Calculated properties

| crystal | case | functional | remark | result |
|---|---|---|---|---|
| near-interface V_Ga for SiO₂ on polar-face GaN | 6.0 Å into the GaN from interface 1, the Ga face, (0001), of GaN against SiO2, at a site bonded to 4 N | r²SCAN | one site in one model; not converged with the cell's size; an unsure charge correction; the same calculation in HSE06 missed its lab check | transition level above valence band of GaN (-1/-2) 1.33 eV; transition level above valence band of GaN (-2/-3) 1.70 eV |
| an N vacancy near the interface of Al2O3 on GaN(0001) | 4.1 Å into the GaN from interface 1, the Ga face, (0001), of GaN against Al2O3 | TASK | one site in one model; one charge is only metastable; the same calculation in HSE06 missed its lab check | transition level above valence band of GaN (+3/+1) -0.06 eV; transition level above valence band of GaN (+2/+1) -0.14 eV |
| an N vacancy near the interface of Al2SiO5 on GaN(0001) | 0.8 Å into the GaN from interface 2, the N face, (000-1), of GaN against Al2SiO5, at a site bonded to 3 Ga + 1 Si | TASK | one site in one model; a metastable level in HSE06; includes a wider rearrangement of the stack; the same calculation in HSE06 missed its lab check | transition level above valence band of GaN (+3/+2) 0.28 eV; transition level above valence band of GaN (+2/+1) 0.16 eV; transition level above valence band of GaN (+1/0) 3.05 eV; transition level above valence band of GaN (0/-1) 3.05 eV |